Task: estimate the r2SCAN result for Ni₂Mg₂OF₆ (No. 227).
Answer: largest single-site spin moment (m_max) 1.740 Bohr magnetons

Q: What does SCAN give for CdMnTe2 (P3m1) (at 1.5 GPa)?
A: The largest single-site spin moment (m_max) is 4.393 Bohr magnetons.

Task: estimate the HSE03 result for Ba2HfRuO6 (P4/mmm) (remark: not the ground state; doubtful: the k-mesh, or the interpolation on it, may be too coarse).
Answer: largest single-site spin moment (m_max) 1.551 Bohr magnetons

Q: What does PBE+U give for CoTlLa₄O₈ (No. 65)?
A: The largest single-site spin moment (m_max) is 2.460 Bohr magnetons.

Task: estimate the WC result for Co3ZnF8 (P2/m).
Answer: largest single-site spin moment (m_max) 2.622 Bohr magnetons

Q: What does PBE give for LaCr2BO6 (R32) (+0.75% shear strain between [1-100] and [0001])?
A: The largest single-site spin moment (m_max) is 2.546 Bohr magnetons, the energy relative to the unstrained structure is 0.060 meV/atom and the shearing stress (τ) is 0.239 GPa.

Q: What does HSE06 give for TiKSSe (No. 25)?
A: The largest single-site spin moment (m_max) is 0.805 Bohr magnetons.

Task: estimate the r2SCAN result for Ni₂Bi₂BaO₇ (No. 155).
Answer: largest single-site spin moment (m_max) 1.840 Bohr magnetons